Calculated properties

Crystal, System, Theory, Remark, ⁶⁹Ga isotropic hyperfine coupling [MHz], Dipolar hyperfine coupling T(⁶⁹Ga) (A∥ = A_iso + 2T) [MHz]
GaN, "defect pair of the Ga vacancy and F at an interstitial site, charge +1, spin 3/2, about C3v symmetry, nucleus: Ga with 4 N at 1.94 to 1.96 Å, 4.71 Å from the atom with the most spin, mean of 6 alike", r2SCAN on HSE06 geometries, a state with opposed spins is lower; the ground state is unsure; the isotropic part lacks core polarization; in a test radical the isotropic part was over 25% off the all-electron value, 1.90, 0.81